Simulation summary

Crystal & Symmetry & Case & Theory & Remark & Result \\
\hline
reaction C2H4* → 2 CH2* on Al-terminated γ-TiAl(110) & - & - & harmonic transition-state theory on RPBE//rev-vdW-DF2 & the reactant is unbound in this method, so this means little & base-10 logarithm of the forward reaction rate constant in s⁻¹ at 200 °C 4.1; base-10 logarithm of the forward reaction rate constant in s⁻¹ at 300 °C 5.7; base-10 logarithm of the forward reaction rate constant in s⁻¹ at 400 °C 6.9 \\
GaSb & F-43m & coherent (111) twin boundary, rotation twin, n = 10×10²⁰ cm⁻³ & HSE06 on r2SCAN geometries & not checked against measurements; the cell has little or no gap & fault energy per unit area 13.3 mJ/m² \\
loss of one H atom from adsorbed CH$_{3}$ to the surface, forming CH$_{2}$* and H*, on Si-terminated WSi$_{2}$(112) in the tetragonal phase & - & - & harmonic transition-state theory on rev-vdW-DF2 & this method missed its lab check on barriers; the surface itself rearranges & base-10 logarithm of the forward reaction rate constant in s⁻¹ at 200 °C -2.8; base-10 logarithm of the forward reaction rate constant in s⁻¹ at 300 °C -0.2; base-10 logarithm of the forward reaction rate constant in s⁻¹ at 400 °C 1.7; log10 of the reverse rate constant in s⁻¹ at 300 °C, per site at unit coverages 3.5 \\
amorphous InGaZnO_x (In/Ga/Zn molar ratio 1/2/1) & - & In atom (neighbours O at 2.03, 2.06, 2.08 and 2.12 Å; nearest metal Zn at 3.11 Å; 2.55 Å from the defect) at an O vacancy (charge +1; the missing O was bonded to 1 In, 1 Ga and 1 Zn; nearest metals Ga at 1.9 Å, Zn at 2.3 Å, In at 2.5 Å, Ga at 3.2 Å and Zn at 3.2 Å) & HSE06 on r2SCAN geometries & a learned potential made the glass; this form is never the stable one in HSE06 & s contribution to the local spin moment in the PAW sphere 0.008 electrons; n$_{p}$↑ − n$_{p}$↓ within the atomic PAW sphere 0.003 electrons; n$_{d}$↑ − n$_{d}$↓ in the atom's PAW sphere 0.002 electrons \\
amorphous oxide of In and Zn in the atomic ratio 1:2 & - & Zn atom (bonded to 4 O; 3.46 Å from the defect) at an O vacancy (charge +2; the missing O was bonded to 4 In; nearest metals In at 2.1 Å, In at 2.2 Å, In at 2.4 Å, In at 2.8 Å and Zn at 3.0 Å) & HSE06 on r2SCAN geometries & such values missed their lab check; a learned potential made the glass; includes a lasting rearrangement of the glass; the sign means little, as η is near 1 & QCC C_Q for Zn-67 18.9 MHz \\
a-SiO$_{2}$ with an OH site density of 4.1 sites/nm² & - & reaction O-[C4H12NSi]* + Ru(acac)3 → O-Ru(acac)2* + [C4H12NSi]acac (Ru(acac)3 = tris(acetylacetonato)ruthenium) at a full inhibitor layer of bis(dimethylamino)dimethylsilane (bound by SiMe2(NMe2)2 + H* → SiC4H12N* + C2H7N; 2.1 per nm²), 10 Pa gas pressure, 1.45 nm² cell & transition-state theory on rev-vdW-DF2//r2SCAN+rVV10 & not checked against measurements; a higher saddle may lie on the way; crowded by its periodic images; one patch of a glass that a learned potential made; the slab has a lower form; with estimated vibrations & log10(k/s⁻¹) from the adsorbed state at 250 °C -27.5 \\
silver subfluoride (Ag2F) & P-3m1 & - & PBEsol + Boltzmann transport with electron-phonon scattering & the same calculation in r2SCAN missed its lab check on Hall coefficients for a constant mean free path; so anisotropic that a polycrystal's value can lie far from the mean & ordinary low-field Hall coefficient R$_{H}$ for B ∥ a at 295 K (negative for electrons) -5.73 ×10⁻¹⁰ m³/C; ordinary Hall resistivity per unit field ρ$_{H}$/B at 295 K for weak B along c (negative for electron-like conduction) -2.40 ×10⁻¹⁰ m³/C; direction-averaged ordinary low-field Hall coefficient R$_{H}$ at 295 K (negative for electrons) -4.62 ×10⁻¹⁰ m³/C; phonon-limited Hall mobility at 295 K from direction-averaged transport coefficients 34 cm2/V·s \\
a free-standing (111) film of 5 cation layers cut from cubic P-43m HfO2 & - & at -6% biaxial strain, bare, held to its symmetry & one-shot HSE06 on r2SCAN+rVV10 orbitals and geometries & not checked against measurements; keeps its phase only while its symmetry is held; the k-mesh can miss a band edge & ionisation potential at the positive polar surface 7.98 eV; ionization energy (IE) at the face with negative polarization charge 8.30 eV; electron affinity (positive polarization face) 2.31 eV; P− surface electron affinity 2.63 eV; calculated VBM–CBM gap (counting any surface states) 5.67 eV \\
gas-phase reaction [ZrF4]2 → 2 ZrF4 & - & - & ωB97M-V//PBE0-D3(BJ) & not checked against measurements & heat of dissociation at 298 K 97.2 kJ mol⁻¹; free energy change ΔG for the reaction at 298 K, 1 bar 53 kJ mol⁻¹; free energy change ΔG for the reaction at 500 K, 1 bar 20 kJ mol⁻¹; free energy change ΔG for the reaction at 700 K, 1 bar -13 kJ mol⁻¹ \\
β-Ga$_{2}$O$_{3}$ & - & N-on-O substitution adjacent to a N-on-O substitution, charge +1, spin 1/2, on the O site with 3 Ga at a mean 1.87 Å and the O site with 3 Ga at a mean 1.87 Å, about C2h symmetry, nucleus: O with 3 Ga at 1.84 to 1.95 Å, 3.18 Å from the atom with the most spin, mean of 4 alike & r2SCAN on HSE06 geometries & this charge is never the stable one & quadrupolar coupling constant χ of oxygen-17 5.14 MHz; spin density integrated over the atom's Voronoi cell 0.017 electrons \\
an O vacancy with added N near the interface of amorphous HfO2 on amorphous In3GaZn2O8 & - & 2.9 Å into the amorphous In3GaZn2O8 from interface 1 & HSE & one site in one model; not checked against measurements & dissociation energy for release of a free N atom, defect charge q = +1 in both initial and final states 2.83 eV; dissociation energy for release of a free N atom, defect charge q = 0 in both initial and final states 3.42 eV \\
InGaZnO$_{4}$ (amorphous, 6.9 surface OH per nm²) & - & Si atom (bonded to 3 Cl and Si) of intact adsorbed Si2Cl6, surface coverage 0.86 nm⁻² & r2SCAN ΔSCF on r2SCAN+rVV10 geometries & not checked against measurements; one small patch, and a learned potential made the glass; the surface is metastable, as it has a lower form; at best metastable, as a reacted form is lower; a bond of the surface opens & Si 2p3/2 binding energy shift relative to Si bonded to 3 Cl and Si in gas-phase Si$_{2}$Cl$_{6}$ -2.03 eV; initial-state contribution to the Si 2p3/2 core-level shift relative to Si bonded to 3 Cl and Si in gas-phase Si$_{2}$Cl$_{6}$ -0.96 eV; relaxation contribution to the Si 2p3/2 chemical shift, referenced to silicon bonded to 3 Cl and one Si in the free Si$_{2}$Cl$_{6}$ molecule -1.07 eV \\
amorphous AlN & - & reaction Al-N + HBr → Al-Br + H-N of one molecule with one Al-N bond, lowest found in a search over such bonds & rev-vdW-DF2 on r2SCAN+rVV10 geometries & the same calculation in r2SCAN+rVV10 missed its lab check on reaction energies; a learned potential made the glass; the search is unsure in glasses with a metal; the attacked bond doesn't fully break & reaction energy ΔE referenced to the isolated molecule and the bare glass, negative if favorable -0.66 eV \\
zinc blende SiGe & - & Si vacancy defect adjacent to a C-on-Si substitution, an ordered alloy, charge -1, spin 1/2, about Cs symmetry, nucleus: Ge with 1 C at 2.09 Å and 2 Si at 2.50 to 2.51 Å, 3.53 Å from the atom with the most spin & DD-PBE0 on HSE06 geometries & the ground state is unsure; may be spin-contaminated & spin density integrated over the atom's Voronoi cell -0.069 electrons \\
amorphous InGaZnO_x (In/Ga/Zn molar ratio 2/1/1) & - & O atom (bonded to 2 In and 1 Zn at 1.98 to 2.09 Å), sample 2, generated by quenching, no defect introduced & r²SCAN & such values missed their lab check; a learned potential made the glass & oxygen-17 quadrupolar coupling C_Q 3.82 MHz; quadrupolar asymmetry parameter η$_{Q}$ 0.79 \\
bare, unpassivated (10-10) GaN & - & surface N atom (bonded to 3 Ga, and to Mo of the adsorbate; 0.1 Å above the adsorbate-free surface's top heavy atom) beside reacted MoO2Cl2 (split into ClMoO2 (on Ga and N) and Cl (on Ga)), surface coverage 1.01 nm⁻² & PBEsol ΔSCF on r2SCAN+rVV10 geometries & its lab check passed, but had no case like this; other products may be lower & N 1s XPS binding energy referred to the vacuum level of the surface before adsorption and calibrated to a single measured peak 402.67 eV; nitrogen 1s core-electron binding energy shift (ΔCEBE) from the same level in the substrate 0.59 eV \\
ZnO:Ge (P6_3mc, N_Ge = 8.8×10²⁰ cm⁻³, substitutional on 2.08% of the Zn sublattice) & - & neutral dopants on a regular lattice, r2SCAN cell of the dopant-free crystal, SOC off & TASK on r2SCAN geometries & the same calculation in HSE06 missed its lab check & m*$_{e}$,opt 0.507 m_e; bare plasma energy 2.19 eV \\
reaction SiH3N(CH3)2(g) → 1/4 Si3N4(s) + 1/4 SiC(s) + H2(g) + 7/4 CH4(g) & - & - & rev-vdW-DF2 & not checked against measurements & reaction energy (electronic) -2.97 eV; reaction free energy at 200 °C with each gas at 1 bar -3.84 eV; reaction free energy at 300 °C with each gas at 1 bar -4.00 eV; reaction free energy at 400 °C with each gas at 1 bar -4.16 eV \\
intermediate in the aqueous cleavage of the Ga-O bond of GaF2(H2O)-OGa(OH)2(H2O) (a cluster model of Ga2O3) by HF with H3O⁺ & - & 3 further explicit waters, etchant at 1 mol/L, its parts already together, a path on which the metal first binds the new group; at this point: with the bond whole and a new group other than water on the metal & ωB97M-V/SMD//B3LYP-D4 & - & Ga(central)–O(leaving) Wiberg index 0.47; charge of the central Ga in Knizia's intrinsic atomic orbital scheme 1.46 e; net atomic charge of the leaving O from IAO population analysis -0.81 e \\
one adsorbed S atom on an Cu(111) substrate & - & - & r2SCAN+rVV10 & not checked against measurements & adatom binding energy relative to the free atom (negative = bound) -4.603 eV \\
adsorbed C$_{6}$H$_{6}$ on the (110) surface of molybdenum & - & surface cell area 1.12 nm² & optB88-vdW//rev-vdW-DF2 & not checked against measurements & average binding energy per adsorbate at 0.9 per nm², with negative meaning bound -2.33 eV; average binding energy per adsorbate at 1.8 per nm², with negative meaning bound -2.30 eV; average binding energy per adsorbate at 2.7 per nm², with negative meaning bound -1.93 eV \\
amorphous InGaZnO_x (In/Ga/Zn molar ratio 3/1/1) & - & O atom (neighbours Zn at 2.09 Å (which has 4 O), In at 2.14 Å (4 O), In at 2.15 Å (6 O), In at 2.33 Å (5 O); 2.88 Å from the defect) at an O vacancy (charge +1; the missing O was bonded to 4 In; nearest metals In at 2.1 Å, In at 2.2 Å, In at 2.5 Å, In at 2.6 Å and In at 3.6 Å) & LAK on r2SCAN geometries & a learned potential made the glass; the structure isn't a minimum in HSE06; this form is never the stable one in HSE06 & s contribution to the local spin moment in the PAW sphere 0.004 electrons; n$_{p}$↑ − n$_{p}$↓ within the atomic PAW sphere 0.060 electrons \\
W(110) clean surface & - & reaction RuCp2 → Ru(C5H5)* + C5H5* (dissociative adsorption), 1.13 nm² surface cell & rev-vdW-DF2//r2SCAN+rVV10 & not checked against measurements & binding energy before reaction (negative if bound) -0.91 eV; energy of the product relative to the separated reactants -4.47 eV \\
4H-SiC & - & Fe-on-C substitution, 4H, Fe_C(k), q = 0, relaxed to an off-site Fe_i–V_C-like geometry, n$_{def}$ = 1×10²⁰ cm⁻³, orientational average & PBEsol (partly with r2SCAN force constants) + T-matrix and Boltzmann transport & the same calculation in r2SCAN missed its lab check; from a small supercell, whose images affect the defect strongly & lattice thermal conductivity (LTC) at T = 200 K 225 W/m-K; lattice thermal conductivity (LTC) at T = 400 K 106 W/m-K; lattice thermal conductivity (LTC) at T = 600 K 74.9 W/m-K \\
AlI on Al/Sc-terminated Al$_{3}$Sc(111) & - & - & detailed balance with unit sticking on RPBE//rev-vdW-DF2 & the same calculation in rev-vdW-DF2 missed its lab check on binding energies & log10 of the rate constant for desorption in s⁻¹ at 200 °C -2.9; log10 of the rate constant for desorption in s⁻¹ at 300 °C 0.4; log10 of the rate constant for desorption in s⁻¹ at 400 °C 2.7 \\
aqueous cleavage of the Si-P bond of SiH2(OH)-PH2 (a cluster model of phosphorus-doped silicon) by HF2⁻ & - & 3 added explicit waters, c(etchant) = 1 mol/L, along the associative path & PBE0-D3(BJ)/SMD//B3LYP-D4 & this method missed its lab check; the change with temperature is unreliable; rough, as its top isn't a saddle & log10 of the Eyring rate constant per bond (s⁻¹) at 80 °C and 1 M etchant 4.4 \\
gas-phase dissociative ionization e⁻ + Ir(EtCp)(C2H4)2 → Ir(C2H4)2⁺ + EtCp + 2 e⁻ & - & - & ωB97M-V//ωB97X-D3(BJ) & not checked against measurements; a ground state's spin is unsure & thermochemical reaction threshold ΔE(0 K) 11.37 eV \\
Cd–In pair (neutral atoms, isolated) & - & energetically lowest electronic state obtained & scalar-relativistic r2SCAN & - & highest occupied one-electron energy level at an internuclear separation of 2.4 Å -3.63 eV; highest occupied one-electron energy level at an internuclear separation of 2.6 Å -3.49 eV; highest occupied one-electron energy level at an internuclear separation of 2.8 Å -3.37 eV \\
RhAl & Pm-3m & interstitial B, most stable site, B next to 2 Rh and 4 Al & r²SCAN & rough, from a coarse k-mesh & V$_{rel}$ 14.0 Å3 \\
C3≡Si• dangling bond near the Al$_{2}$O$_{3}$/4H-SiC(0001) interface & - & 0.8 Å into the 4H-SiC from interface 1, the Si face, (0001), of 4H-SiC against Al2O3, total charge +1, reaction: Si-H + H in a bond of the channel → bare Si + H2 & HSE & one path at one site in one model; an end point may not be fully relaxed; more than one step, with one saddle converged; this method missed its lab check & energy of the transition state relative to the neutral dangling bond alone, H2 in the gas and a hole at the valence edge of 4H-SiC -1.26 eV \\
a-Si$_{3}$N$_{4}$ slab terminated by NH$_{2}$ (4.3 nm⁻²) and NH (4.3 nm⁻²) & - & (diethylamino)trimethylsilane adsorbed, 1.16 nm² supercell & transition-state theory on HSE06-D3(BJ)//r2SCAN+rVV10 & not checked against measurements; one patch of a glass that a learned potential made; the slab has a lower form & Arrhenius activation energy of molecular desorption at 250 °C 0.76 eV; log10[k$_{des}$,mol (s⁻¹)] at 150 °C 9.0; log10[k$_{des}$,mol (s⁻¹)] at 250 °C 10.8; log10[k$_{des}$,mol (s⁻¹)] at 350 °C 11.9; log10[k$_{des}$,mol (s⁻¹)] at 450 °C 12.7 \\
Si(001)–SiO$_{2}$ interface model 3 & - & O atom (bonded to 2 Si at 1.65 to 1.66 Å with an angle of 156°; 1.9 Å from the defect's centre; at the interface) at a Si vacancy (charge 0; 0.6 Å into the Si from the interface) in a stack & HSE & one small model of the interface; includes a wider rearrangement of the stack; atoms move off their sites & ground-state IAO charge of O -0.89 e \\